HSE06 with spin-orbit coupling where it matters, at 300 K run on ZrNb2WO4(AsO4)4 (I4) finished: HSE06 density-of-states hole mass mdh = 10.03 m_0
r2SCAN meta-GGA run on Hf2CCl2 (P-3m1) finished: calculated density = 7.92 g/cm^3, formation energy ΔEcp relative to the most competing phases = -71 meV atom⁻¹, crystal binding energy relative to isolated atoms = 6.26 eV atom⁻¹, electronic density of states at the Fermi level N(EF) = 0.23 per eV per atom
HSE06 hybrid DFT run on Ni2Ge3O8 (C2/m), temperature: 300 finished: HSE06-BTE ratio of four-phonon to total scattering for heat-conducting modes at room temperature = 3.3 %, phonon mean free path at 50% cumulative lattice thermal conductivity at room temperature (BTE, HSE06) = 98.3 nm
r2SCAN meta-GGA run on SrNi2Si (R-3m) finished: B0 = 86 GPa
HSE06 with independent particles, at 589 nm run on gamma-Mg2GeO4, wavelength: 589 finished: sub-direct-gap refractive index at 589 nm calculated with the HSE06 hybrid functional = 1.74, optical birefringence at λ = 589 nm calculated from HSE06 bands (provided ħω is below the direct bandgap) = 0.000
r2SCAN meta-GGA run on LiMg2B4 (R-3m), spin-orbit: if heavy finished: logarithmic average phonon frequency ω_log in r2SCAN, including any spin-orbit correction = 51.7 meV, r2SCAN London penetration depth λL in the clean limit, including any SOC correction = 43 nm, ξ0 (clean limit, r2SCAN + any SOC correction) = 55 nm, r2SCAN pairing gap variation over the Fermi surface, with spin-orbit correction if any = 226 %, r2SCAN λ⟨ω²⟩ with spin-orbit correction where applied = 2398 meV²
r²SCAN+rVV10 run on Sr2PtIn2As3 (P-6m2) finished: E_form = -0.91 eV atom⁻¹
HSE06 hybrid DFT run on vaterite-type GdBO3 (C2/c) finished: calculated smallest direct gap = 7.01 eV, calculated energy gap including spin-orbit interaction = 6.83 eV
r²SCAN+rVV10 run on Li2ZnTe2 (Fdd2), (011) facet finished: surface energy = 0.40 J m⁻²
r²SCAN's bands fitted to HSE06's (with spin-orbit coupling) run on Ba2ZnN2 (I4/mmm), temperature: 600, bands: hse06, carriers: electrons, doping: 19 finished: Eg of the adopted band structure in HSE06 with spin-orbit interaction = 1.21 eV
r²SCAN+rVV10 run on SiO(SeO3) (Pna21), (110) facet (remark: perhaps lowered by a distortion) finished: surface energy = 0.59 J m⁻²
G0W0@r²SCAN (with r²SCAN's spin-orbit coupling added) run on MgGeTeO6 (P42nm) finished: calculated G0W0+SOC direct band gap = 3.87 eV, calculated difference between the direct and fundamental band gaps (G0W0+SOC) = 0.00 eV
HSE06 hybrid DFT run on BePtO3 (R-3c) finished: calculated smallest direct gap = 2.62 eV
HSE06 hybrid DFT run on NaCuO2 (C2/m), temperature: 300 finished: maximum directional lattice thermal conductivity κ_lat at room temperature (BTE with HSE06 force constants) = 37.96 W/m-K, average isotopically pure lattice thermal conductivity at room temperature (BTE, HSE06) = 16.72 W/m-K, HSE06-BTE ratio of four-phonon to total scattering for heat-conducting modes at room temperature = 17.3 %, phonon mean free path at 50% cumulative lattice thermal conductivity at room temperature (BTE, HSE06) = 19.6 nm, lattice thermal conductivity κa at room temperature (Boltzmann transport, HSE06 hybrid functional) = 4.86 W/m-K, phononic thermal conductivity κph parallel to the crystallographic b axis at room temperature from the BTE at the HSE06 level = 37.96 W/m-K
r²SCAN, from the optical spectrum run on YTa2O6 (Pmc21), wavelength: 633, thickness: 10 finished: intraband plasma frequency = 1.78 eV
r2SCAN meta-GGA run on rocksalt ZrN finished: ΔR between polarizations at 633 nm = 0 points
r²SCAN+rVV10 run on CaYPS (R3m) finished: E_form = -2.10 eV atom⁻¹
r2SCAN meta-GGA run on Na4F (R-3m), (10-14) surface finished: work function φ = 2.65 eV
HSE06 hybrid DFT run on KGeSb (R-3m) finished: calculated smallest direct gap = 0.84 eV
HSE06 hybrid DFT run on CaY4ReIr2AlH24 (R3m) finished: calculated smallest direct gap = 2.91 eV
r2SCAN meta-GGA run on Cs2PbSnBi2 (Pnma) finished: net spin moment = 0.00 μB per atom
r²SCAN+rVV10 run on ReAlSi (P4/nmm) finished: E_form = -0.52 eV atom⁻¹
isotropic Eliashberg theory in r²SCAN run on TiTa3 (C2/m) finished: r2SCAN superconducting transition temperature from isotropic Eliashberg theory = 11.0 K
r2SCAN meta-GGA run on MgWMoN4 (P2/m) finished: calculated density = 8.91 g/cm^3, formation energy ΔEcp relative to the most competing phases = 35 meV atom⁻¹, crystal binding energy relative to isolated atoms = 5.71 eV atom⁻¹